PdGeTe in Pca21 by r²SCAN => 5s orbital population per Te atom (occupied states) 1.8, Te 5s-band center vs. EF (occupied states) -11.47 eV, 5p orbital population per Te atom (occupied states) 4.1, Te 5p-band center vs. EF (occupied states) -3.16 eV
Sr4GeSi3 in Pmm2 by r²SCAN => 4s orbital population per Ge atom (occupied states) 1.6, Ge 4s-band center vs. EF (occupied states) -8.65 eV, 4p orbital population per Ge atom (occupied states) 3.6, Ge 4p-band center vs. EF (occupied states) -2.55 eV, 3p orbital population per Si atom (occupied states) 3.6, Si 3p-band center vs. EF (occupied states) -2.52 eV
C6H20N2O8P2 in P21/c by r²SCAN+rVV10 => 2p orbital population per O atom (occupied states) 5.0, centre of gravity of the occupied O 2p states with respect to the top of the valence band -2.69 eV, 2p orbital population per N atom (occupied states) 3.9, centre of gravity of the occupied N 2p states with respect to the top of the valence band -6.31 eV
C7H6Cl4N2O2 in Cc by r²SCAN+rVV10 => 2p orbital population per C atom (occupied states) 2.4, centre of gravity of the occupied C 2p states with respect to the top of the valence band -5.78 eV, 1s orbital population per H atom (occupied states) 0.6, centre of gravity of the occupied H 1s states with respect to the top of the valence band -7.00 eV, 2p orbital population per O atom (occupied states) 4.7, centre of gravity of the occupied O 2p states with respect to the top of the valence band -3.42 eV
C8H10CdClN5O2S2 in P21 by r²SCAN+rVV10 => 4d orbital population per Cd atom (occupied states) 10, centre of gravity of the occupied Cd 4d states with respect to the top of the valence band -7.31 eV, 2p orbital population per C atom (occupied states) 2.4, centre of gravity of the occupied C 2p states with respect to the top of the valence band -6.15 eV, 2p orbital population per O atom (occupied states) 4.7, centre of gravity of the occupied O 2p states with respect to the top of the valence band -4.17 eV
Ti3N in R-3c by r²SCAN => 3d orbital population per Ti atom (occupied states) 2.8, Ti 3d-band center vs. EF (occupied states) -1.52 eV, 2p orbital population per N atom (occupied states) 4.2, N 2p-band center vs. EF (occupied states) -5.17 eV
Hg3Bi4Sb2 in P-1 by r²SCAN+rVV10 => 5d orbital population per Hg atom (occupied states) 9.9, Hg 5d-band center vs. EF (occupied states) -7.15 eV, 6s orbital population per Bi atom (occupied states) 1.9, Bi 6s-band center vs. EF (occupied states) -11.03 eV, 6p orbital population per Bi atom (occupied states) 3.3, Bi 6p-band center vs. EF (occupied states) -2.89 eV
BaH2I in Fmmm by r²SCAN+rVV10 => 5p orbital population per Ba atom (occupied states) 6.0, centre of gravity of the occupied Ba 5p states with respect to the top of the valence band -11.98 eV, 1s orbital population per H atom (occupied states) 1.3, centre of gravity of the occupied H 1s states with respect to the top of the valence band -2.81 eV, 5p orbital population per I atom (occupied states) 5.7, centre of gravity of the occupied I 5p states with respect to the top of the valence band -1.66 eV